formula  symmetry  functional  remark  formation energy [eV per atom]
intermetallic PdAu₂In₃  No. 156  DFT-PBE  doubtful: it includes the strain energy of another functional's geometry  -0.08